Calculated properties

| Crystal | Space group | Theory | Volume per atom [Å^3/atom] |
|---|---|---|---|
| ordered LiAuSe₀.₅S₀.₅ | C2/m, monoclinic | GGA-PBEsol | 23.4 |